First-principles data

According to MACE-MPA-0 (machine-learned potential), Tl2BiO5 [C2/c] (-2.25% uniaxial strain along [100], other dimensions held) has an energy relative to the unstrained cell of 3.455 meV/atom and a uniaxial stress, positive in tension of -3.146 GPa. At the MACE-MPA-0 (machine-learned potential) level, CrPt6V [P4/mmm] (-1.5% biaxial strain in the (001) plane) shows an energy relative to the unstrained cell of 7.898 meV/atom and a mean in-plane stress, positive in tension of -5.792 GPa. According to MACE-MPA-0 (machine-learned potential), niobium (Nb) [Im-3m] (-1.6% biaxial strain in the (110) plane) has an energy relative to the unstrained cell of 0.508 meV/atom and a mean in-plane stress, positive in tension of -0.440 GPa. At the PET-OMat-S (machine-learned potential) level, Ge7SiSn8 [P3m1] (+1.5% biaxial strain in the (11-20) plane, other dimensions held) shows an energy relative to the unstrained cell of 4.337 meV/atom and a mean in-plane stress, positive in tension of 1.499 GPa. At the PET-OMat-S (machine-learned potential) level, Fe7Hf2 [C2/m] (+3.38% shear strain between [100] and [010]) shows an energy relative to the unstrained cell of 2.513 meV/atom and a shear stress of 1.815 GPa. At the PET-OMAD-S (machine-learned potential) level, Al3Ga3S6TeSe2 [Cm] (+3% biaxial strain in the (001) plane, other dimensions held) shows an energy relative to the unstrained cell of 10.37 meV/atom and a mean in-plane stress, positive in tension of 2.235 GPa. At the MACE-MPA-0 (machine-learned potential) level, Co3CuPt2 [C2/m] (-2.25% biaxial strain in the (001) plane, other dimensions held) shows an energy relative to the unstrained cell of 20.95 meV/atom and a mean in-plane stress, positive in tension of -12.31 GPa. At the PET-OMAD-S (machine-learned potential) level, La4PtSe3 [Cmmm] (-0.5% uniaxial strain along [010]) shows an energy relative to the unstrained cell of 0.190 meV/atom and a uniaxial stress, positive in tension of -0.436 GPa.